First-principles data

Compound & Space group & System & Functional & Remark & Result \\
\hline
gaseous ZrCpBr & - & name: bromo(cyclopentadienyl)zirconium & PBE0-D3(BJ)//ωB97X-D3(BJ) & not checked against measurements; a ground state's spin is unsure & electron affinity (adiabatic) 0.91 eV; anion vertical electron detachment energy (VEDE) 0.95 eV \\
gaseous IrCp(CO)2 & - & 10 Pa in 100 Pa of N2 & unimolecular rate theory on PBE0-D3(BJ) & the same calculation in ωB97M-V missed its lab check on main-group rates; the fastest channel needs a change of spin, so may be far slower; a ground state's spin is unsure & log k upper limit (base 10, k in s⁻¹) for total one-step unimolecular decomposition at 100 °C -23.1; log k upper limit (base 10, k in s⁻¹) for total one-step unimolecular decomposition at 200 °C -14.3; log k upper limit (base 10, k in s⁻¹) for total one-step unimolecular decomposition at 300 °C -8.5; log k upper limit (base 10, k in s⁻¹) for total one-step unimolecular decomposition at 400 °C -4.5; lower-limit temperature for total one-step unimolecular decomposition at 0.01 s⁻¹ 485 °C \\
a-InGaZnO (In:Ga:Zn = 1:3:2) & - & O atom (neighbours Ga at 1.84 Å (which has 3 O), Ga at 1.88 Å (4 O), Zn at 2.02 Å (4 O); 3.26 Å from the defect) at an O vacancy holding one H (charge 0; as H on metal; the missing O was bonded to 2 Ga and 1 Zn; nearest metals Zn at 1.4 Å, Ga at 1.9 Å, Ga at 2.3 Å, Zn at 3.1 Å and Zn at 3.7 Å) & LAK on r²SCAN geometries & not checked against measurements; a learned potential made the glass; this form is never the stable one in HSE06 & ¹⁷O isotropic hyperfine coupling constant -36.8 MHz; smallest-magnitude ¹⁷O A-tensor principal component -26.0 MHz; ¹⁷O hyperfine coupling A_yy (intermediate-magnitude principal value) -26.5 MHz; largest-magnitude principal value of the ¹⁷O hyperfine tensor -57.8 MHz \\
gaseous AlMe3(SMe2) & - & name: (dimethyl sulfide)trimethylaluminium & binary-encounter-Bethe (BEB) theory on Hartree-Fock orbitals with an ωB97M-V threshold & not checked against measurements & 70 eV total electron ionisation (EI) cross-section 21.9 Å²; 100 eV total electron ionisation (EI) cross-section 20.9 Å²; 200 eV total electron ionisation (EI) cross-section 16.1 Å²; 500 eV total electron ionisation (EI) cross-section 9.20 Å²; 1000 eV total electron ionisation (EI) cross-section 5.52 Å² \\
free-standing (101) slab of tetragonal (P42/nmc) HfO₂ with 5 cation layers & - & indexed on a 3.6 × 3.6 × 5.2 Å cell, with 1 × (3 O replaced by 2 N) on each face per 45 Å² cell & r²SCAN+rVV10 & not checked against measurements; it may have no barrier to the lower form; only metastable; the k-mesh can miss a band edge & average bulk-based EA of the two surfaces 2.00 eV \\
Σ5 (201) twin boundary in B20 CoSi & - & - & r²SCAN + Landauer transport & this method missed its lab check on pure metals' clean boundaries; sensitive to the cell, as the crystal has few channels; may not be converged & resistance–area product (RA) 194 fΩ m²; average electron reflection coefficient 92.7 %; area-normalised Landauer conductance, G/A 0.004787 ×10¹⁵ S/m² \\
Si3N4 on the polar faces of Al0.25Ga0.75N & - & N atom (bonded to 3 Si at 1.76 to 1.82 Å; 3.3 Å from the defect's centre; 1.5 Å into the amorphous Si3N4 from the interface at the N face (000-1) of Al0.25Ga0.75N) at an N vacancy (charge +1; 1.4 Å into the amorphous Si3N4 from the interface at the N face (000-1) of Al0.25Ga0.75N) in a stack & HSE06 ΔSCF & atoms' shifts narrowly missed their lab check; one small model of the interface; atoms move off their sites; includes this model's interface dipole & N 1s binding energy shift referenced to the average in the interior of defect-free Al₀.₂₅Ga₀.₇₅N 0.62 eV \\
polar orthorhombic (Pca21) ZrO2 with Lu on 3.12% of the cation sites and Nb on 3.12% of the cation sites & - & stress-free, one quasi-random Zr30LuNbO64 cell & PBEsol & not checked against measurements & polycrystalline bulk modulus in the Hill approximation 204 GPa; Hill average of the shear modulus, μ_H 102 GPa \\
CuAuSn & I4/mmm & r2SCAN structure & HSE06 + Boltzmann transport with a constant mean free path & the same calculation in r2SCAN missed its lab check & 295 K ordinary Hall coeff. (low field, B along a, − for electrons, + for holes) -0.572 ×10⁻¹⁰ m³/C; ordinary weak-field Hall coefficient at 295 K with the field along the c axis (negative for electron-like carriers) -0.398 ×10⁻¹⁰ m³/C; ordinary R_H at 295 K (low-field limit, directional average, negative if electron-like) -0.514 ×10⁻¹⁰ m³/C \\
S_Cu defect 3.5 Å beneath the Al-terminated (001) surface of θ-CuAl₂ & - & S relaxes off the site & rev-vdW-DF2 & a host atom moved far off its site & S height above the topmost atoms of the clean surface -2.00 Å; off-centre displacement of the sulfur atom 1.47 Å; closest sulfur–copper contact distance 2.46 Å; closest sulfur–aluminum contact distance 2.47 Å; Bader charge on S -1.59 e; maximum displacement of the host atoms 1.44 Å \\
gaseous SiCl(OMe) & - & name: chloro(methoxo)silicon & ωB97M-V//ωB97X-D3(BJ) & not checked against measurements & first vertical ionization energy 9.79 eV; adiabatic ionization energy (AIE) 9.16 eV; electron affinity (adiabatic) 0.32 eV; anion vertical electron detachment energy (VEDE) 0.76 eV \\
wurtzite AlN & P63mc & As on N's site, charge +3, spin 1/2, about C1 symmetry, nucleus: Al with 3 N at 1.83 to 1.84 Å and 1 As at 2.53 Å, 2.53 Å from the atom with the most spin & HSE06 & the isotropic part lacks core polarization & aluminum-27 A-tensor principal value closest to zero 11.0 MHz; intermediate-magnitude principal component of A(²⁷Al) -11.8 MHz; aluminum-27 A-tensor principal value with the largest magnitude -12.4 MHz \\